Simulation summary

the gallium nitride GaN (P6_3mc, no. 186) (hexagonal wurtzite, hydrostatic pressure held at 4 GPa, shear in the (0001)[1-100] system, other stresses kept at their hydrostatic values, stress and strain zeroed after pressurization) was studied in DFT (r2SCAN), where its strain enthalpy ΔH at shear strain γ = 1.4% equals 0.7 meV atom⁻¹, its strain enthalpy ΔH at shear strain γ = 3.5% equals 4.1 meV atom⁻¹, its strain enthalpy ΔH at shear strain γ = 7% equals 16.4 meV atom⁻¹, its strain enthalpy ΔH at shear strain γ = 10.5% equals 36.7 meV atom⁻¹, its strain enthalpy ΔH at shear strain γ = 14% equals 64.4 meV atom⁻¹ and its strain enthalpy ΔH at shear strain γ = 17.5% equals 98.8 meV atom⁻¹.

TiN (Fm-3m) (under a constant hydrostatic tension of 2 GPa, in tension along [100], other stresses relaxed, stress and strain counted from the hydrostatic state) was studied in DFT (r2SCAN), where its strain enthalpy at 1% tensile strain equals 1.7 meV atom⁻¹, its strain enthalpy at 2.5% tensile strain equals 9.6 meV atom⁻¹, its strain enthalpy at 5% tensile strain equals 34.1 meV atom⁻¹ and its strain enthalpy at 7.5% tensile strain equals 69.3 meV atom⁻¹.

C (Fd-3m, no. 227) (sheared along [11-2] on the (111) plane with hydrostatic pressure held at 8 GPa, remaining stresses relaxed, stress and strain referenced to the hydrostatically compressed crystal) was studied in DFT (r2SCAN), where its strain enthalpy ΔH at shear strain γ = 34.1% equals 782.7 meV atom⁻¹.

the tantalum nitride TaN (P-6m2, no. 187) (WC-type phase, preloaded to 2 GPa in hydrostatic tension, then stretched along [0001], other stresses kept at their preload values, stress and strain measured from the preloaded state) was studied in DFT (r2SCAN), where its strain enthalpy at 1% tensile strain equals 2.6 meV atom⁻¹, its strain enthalpy at 2.5% tensile strain equals 16.1 meV atom⁻¹, its strain enthalpy at 5% tensile strain equals 61.8 meV atom⁻¹, its strain enthalpy at 7.5% tensile strain equals 133.6 meV atom⁻¹, its strain enthalpy at 10% tensile strain equals 228.5 meV atom⁻¹ and its strain enthalpy at 12.5% tensile strain equals 343.7 meV atom⁻¹.